Computed values

- CaZnPb (No. 194): r2SCAN quadrupole coupling size (Zn) 23.1 MHz, highest NQR line (Zn) 6.92 MHz, field gradient Vzz (Pb) -12.2 ×10²¹ V/m², field gradient's asymmetry (Pb) 0.00
- Ac₂GeMoO₈ (No. 82): r2SCAN quadrupole coupling size (Mo) 4.78 MHz, highest NQR line (Mo) 1.43 MHz
- Al₂VCl₈ (No. 15): r2SCAN+U+rVV10 quadrupole coupling size (V) 0.517 MHz, highest NQR line (V) 0.111 MHz
- Cu2NiO4 (I41/a): r2SCAN+U quadrupole coupling size (Ni) 40.0 MHz, highest NQR line (Ni) 20.0 MHz, field gradient Vzz (O) -10.8 ×10²¹ V/m², field gradient's asymmetry (O) 0.53, quadrupole coupling size (O) 6.67 MHz, highest NQR line (O) 1.91 MHz
- Zr₈MnGa₂ (No. 71): r2SCAN quadrupole coupling size (Ga) 9.88 MHz, highest NQR line (Ga) 5.35 MHz
- KCrO3Cl (P21/c): r2SCAN quadrupole coupling size (Cr) 20.5 MHz, highest NQR line (Cr) 10.3 MHz, field gradient Vzz (Cl) 15.6 ×10²¹ V/m², field gradient's asymmetry (Cl) 0.09, quadrupole coupling size (Cl) 30.7 MHz, highest NQR line (Cl) 15.4 MHz
- Fe₁₄ZnGa (No. 65): r2SCAN quadrupole coupling size (Ga) 9.50 MHz, highest NQR line (Ga) 5.01 MHz
- Rb₂ThF₆ (No. 189): r2SCAN quadrupole coupling size (Th) 514 MHz, highest NQR line (Th) 154 MHz
- CaZnCo₂F₈ (No. 65): r2SCAN+U quadrupole coupling size (Zn) 2.75 MHz, highest NQR line (Zn) 0.770 MHz, field gradient Vzz (Co) -9.43 ×10²¹ V/m², field gradient's asymmetry (Co) 0.12, quadrupole coupling size (Co) 95.7 MHz, highest NQR line (Co) 20.5 MHz
- Sc₅Ni₂Cu (No. 140): r2SCAN quadrupole coupling size (Cu) 11.4 MHz, highest NQR line (Cu) 5.71 MHz
- La₂Co₃CuAs₄ (No. 115): r2SCAN quadrupole coupling size (Cu) 2.50 MHz, highest NQR line (Cu) 1.25 MHz
- Ba2LaPd9 (R-3m): r2SCAN quadrupole coupling size (La) 72.5 MHz, highest NQR line (La) 15.5 MHz
- CuHP₂O₆ (No. 15): r2SCAN+rVV10 quadrupole coupling size (H) 0.048 MHz, highest NQR line (H) 0.040 MHz, field gradient Vzz (P) -7.29 ×10²¹ V/m², field gradient's asymmetry (P) 0.47
- MgTiMo(PO₄)₃ (No. 161): r2SCAN+U quadrupole coupling size (Ti) 0.901 MHz, highest NQR line (Ti) 0.193 MHz, field gradient Vzz (Mo) 2.18 ×10²¹ V/m², field gradient's asymmetry (Mo) 0.00, quadrupole coupling size (Mo) 1.16 MHz, highest NQR line (Mo) 0.348 MHz
- La₂SbS₅ (No. 55): r2SCAN quadrupole coupling size (Sb) 12.3 MHz, highest NQR line (Sb) 3.46 MHz
- LaTi₂Ir₂ (No. 139): r2SCAN quadrupole coupling size (Ti) 23.2 MHz, highest NQR line (Ti) 4.98 MHz